DFT results

PBEsol predicts that Sr4PN3 [Cm] (remark: doubtful: the cell and its end members may not have kept one structure) has a SrN–SrP mixing energy (C2/m endmembers as reference) of 21.76 meV/atom.